DFT results

tetragonal GaTiPN₄ (I-4, #82)
functional: DFT-HSE06
calculated bandgap energy: 3.39 eV

perovskite ErScO₃
functional: DFT-HSE06
remark: 4f levels left out
calculated bandgap energy: 6.42 eV